When CoSb2Te4 (R-3m) is calculated with optB88-vdW, the net moment is 0.10 μB per atom. We ran r²SCAN+rVV10 on a V(S)^0 center (next to 4 Zn) in CdZn2S3 (I-4m2) (30-atom simulation cell) and found that its theoretical widest gap near the Fermi level is 2.198 eV and its theoretical gap between filled and empty levels is 2.198 eV. When an Al(Sc)^0 center (site 1 of 2) in ordered Sc0.75Al0.25N (C2/m) (32-atom simulation cell) is calculated with DFT (PBE), the mean outward shift of the defect site's first shell of neighbours is -0.072 Å and the largest shift of a host atom is 0.081 Å. When YHf (C2/m) is calculated with DFT (PBEsol), the density of states within about 0.4 eV of the Fermi level is 1.190 states/eV per atom, the Drude plasma energy (mean over directions) is 3.266 eV, the resistivity times mean free path, ρλ (mean over directions) is 14.32 10⁻¹⁶ Ω m² and the energy of mixing from Y and Hf in the P63/mmc structure is 146.6 meV/atom. When a 2D sheet of In3Se2S (Cm) (1L) is calculated with PBE+D3(BJ), the cleavage energy is 0.31 J/m². We ran DFT (PBEsol) on the (010) surface of ZrWSi (Ima2) (9.4 Å film) and found that its surface energy is 2.92 J/m². We ran DFT (PBEsol) on a 2D sheet of Bi2GaSbS6 (remark: doubtful: the cell and its end members may not have kept one structure) and found that its energy of mixing from BiSbS3 and BiGaS3 as such sheets is 20.15 meV/atom. When a 2D sheet of CuSnO2 (P4mm) (1L) is calculated with PBE+U (remark: doubtful), the work function is 4.77 eV. When Sr5CdO6 (Pmmm) is calculated with PBE+D3 (remark: doubtful), the hole mass (harmonic mean over directions) is 1.299 m_e. We ran hybrid DFT (HSE06) on the (100) surface plane of In3PAs2 (Imm2) (thickness t = 8.5 Å) and found that its ionization potential is 5.40 eV. We ran DFT (PBEsol) on AgBiTeCl2 (Cmcm) and found that its density is 6.168 g/cm³, its mean distance to the nearest neighbour is 2.788 Å, its lattice constant a is 4.200 Å, its lattice constant b is 14.91 Å, its lattice constant c is 8.863 Å and its mean distance from Te to its 4 nearest neighbours is 2.782 Å. We ran DFT (PBEsol) on cadmium oxide (CdO) (F-43m) and found that its lattice constant a is 5.048 Å. When Mg6SiSn2 (Immm) is calculated with MACE-MPA-0+D3(BJ) (machine-learned potential), the bulk modulus is 55 GPa. When a 2D sheet of BiSbTe3 (P2/m) (2-layer slab) is calculated with PBE+D3(BJ) (remark: doubtful), the cleavage energy is 0.36 J/m². We ran PET-OMat-S (machine-learned potential) on the (010) surface plane of ordered InAs0.5Sb0.5 (Cm) (thickness t = 11.4 Å) and found that its surface energy is 0.23 J/m². We ran hybrid DFT (HSE06) on ferroelectric LiTaO3 (R3c) and found that its theoretical band gap is 5.25 eV. In experiments on LiTaO3 (R3c), the band gap is 4.7 eV. When the (11-20) surface plane of Ca4Sb2Se (P-6m2) (thickness t = 12.4 Å) is calculated with DFT (PBEsol), the mean distance to the nearest neighbour is 2.909 Å, the distance between the film's outermost nuclei is 10.12 Å and the shortest distance between two atoms is 2.737 Å. When a N(i)^0 center in rock-salt hafnium nitride (Fm-3m) (supercell size: 32 atoms, chemical potential limit: N-rich) is calculated with DFT (PBE), the defect formation energy is 2.88 eV. We ran AM05 on the (110) surface plane of TiVMnFe (P4mm) (thickness t = 4.1 Å) (remark: doubtful) and found that its density of states within about 0.2 eV of the Fermi level is 1.313 states/eV per atom. We ran rigid-ion Morse (force field) on the (11-20) surface plane of scandium oxide (Sc2O3) (R-3) (thickness t = 8.1 Å) and found that its surface energy is 1.60 J/m². We ran DFT (r2SCAN) on substitutional vanadium on the titanium site in Hf2TiC3 (P-3m1) (substitution level 1/4) and found that its lattice constant a is 3.205 Å, its lattice constant c is 7.815 Å, its mean distance from the doped site to its 6 nearest neighbours is 2.188 Å and its change in volume per atom is -1.037 %. We ran DFT (PBEsol) on W2MoS6O3 (Cmmm) and found that its density of states within about 0.4 eV of the Fermi level is 0.311 states/eV per atom. We ran DFT (PBE) on a La(i)^0 center in LaYNb2O8 (C2) (24 atoms per supercell, pure elements as reference) (remark: doubtful: it includes the strain energy of another functional's geometry) and found that its defect formation energy is 5.02 eV. When the (10-11) surface plane of hexagonal lanthanum oxysulfide (thickness t = 9.3 Å) is calculated with SevenNet-l3i5+D3(BJ) (machine-learned potential), the surface energy is 0.81 J/m². We ran r²SCAN+D3(BJ) on the (0001) surface plane of boron subphosphide (B6P) (R-3m) (thickness t = 7.9 Å) (remark: doubtful: it includes the strain energy of another functional's geometry) and found that its surface energy is 3.21 J/m². When the (110) surface of GdVO4 (I41/amd) (7.7 Å film) is calculated with DFT (PBE), the mean distance to the nearest neighbour is 1.826 Å, the distance between the film's outermost nuclei is 7.085 Å and the shortest distance between two atoms is 1.710 Å. When the (110) surface plane of zinc-blende Si0.5Ge0.5 (7.9-Å-thick slab passivated with hydrogen) is calculated with DFT (PBEsol), the electron affinity is 3.41 eV. When the (110) surface plane of c-boron nitride (thickness t = 8.9 Å) is calculated with LAK (remark: doubtful: it includes the strain energy of another functional's geometry), the surface energy is 2.85 J/m². We ran DFT (LDA) on a 2D sheet of WMo2S6 (Cm) (1L) and found that its electron affinity is 4.39 eV. When the (001) surface plane of α-cristobalite germanium dioxide (P41212) (thickness t = 9.0 Å) is calculated with PBE+D3, the electron affinity is 5.90 eV. When a Mn(Ga) center in gallium nitride (GaN) (substitution level 1/18) is calculated with SCAN (remark: doubtful), the net spin moment of the cell is 4 μB. When the (010) surface plane of tin monosulfide (SnS) (Pnma) (thickness t = 4.0 Å) is calculated with DFT (PBEsol), the electron affinity is 3.97 eV. Measurements on SnS (Pnma) find an electron affinity of 3.65 eV (single crystal, 300 K, XPS and IPES).